Calculated properties

Crystal  Case  Method  Remark  Average length of the bonds undergoing the stretching vibration [Å]
silicon (001) (clean, 2x1 reconstruction)  band of the Si-Si stretch of Si bonded to two Cl and two Si (mixed with the motion of the slab's own bonds; the lower in wavenumber of 2 such; one mode per cell) at the reacting site after the step SiCl2(g) → SiCl2* (at the two atoms of one dimer (bare Si and bare Si)), lateral cell size 2.4 nm²  rev-vdW-DF2  the product may have lower forms  2.331